Q: What does r2SCAN with semicore states give for an O atom (bonded to 1 In and 2 Ga at 1.84 to 2.09 Å) in InGaZnO4 quenched into the amorphous state at 270 K ps⁻¹ (sample 5, generated by quenching, no defect introduced) (remark: such values missed their lab check; a learned potential made the glass)?
A: The ¹⁷O C_Q is 5.47 MHz.